Simulation summary

We ran harmonic transition-state theory on RPBE//rev-vdW-DF2 on the elementary step MoO2Cl2* → MoOCl2* + O* on B-covered Mo(321) with 16.2 preadsorbed B atoms per nm² (1.11 nm² cell) (remark: the search may have missed a lower arrangement of the layer; may be too fast, as any rise to the separated fragments isn't counted) and found that its log10 γ at 300 °C, γ = reaction probability per gas-surface collision is -1.6.
We ran harmonic transition-state theory on optB88-vdW//rev-vdW-DF2 on the reaction Ru(CH2CHCH2)2(cod)* → Ru(cyclo[CCH2CH2CHCHCH2CH2CH])(CH2CHCH2)2* + H* on Ru(0001) precovered with 7.5 CO per nm² (1.59 nm² cell, cod: 1,5-cyclooctadiene) (remark: the same calculation in rev-vdW-DF2 missed its lab check on clean surfaces' barriers; the barrier may be too high, as the path starts above the reactants' lowest state; any barrier to entering the layer is left out; may be too fast, as any rise to the separated fragments isn't counted) and found that its log10 of the reactive sticking coefficient at 300 °C, neglecting site blocking by the layer is -4.1.
When dissociation of adsorbed Rh(acac)(CO)2 into Rh(acac)(CO)* and CO* on rhodium(111) bearing a CH3 precoverage of 6.4 nm⁻² (1.57 nm² cell, acac: acetylacetonate) is calculated with harmonic transition-state theory on rev-vdW-DF2 (remark: this method missed its lab check on clean surfaces' barriers; any barrier to entering the layer is left out; may be too fast, as any rise to the separated fragments isn't counted), the log10 of the reactive sticking coefficient at 300 °C, neglecting site blocking by the layer is 0.0.
When the reaction Ir(C2H4)2(acac)* → Ir(C2H4)2* + acac* on Ir(111) precovered with 5.6 NH per nm² (1.61 nm² cell, acac: acetylacetonate) is calculated with harmonic transition-state theory on RPBE//rev-vdW-DF2 (remark: the layer has a lower arrangement that the search missed; the search may have missed a lower arrangement of the layer; may be too fast, as any rise to the separated fragments isn't counted), the log10 of the reactive sticking coefficient at 300 °C, neglecting site blocking by the layer is -26.4.